Co1 Ir1 W1 (Imma) was studied in GGA-PBEsol, where its average nearest-neighbor distance around Ir (CN = 6) equals 2.461 angstrom.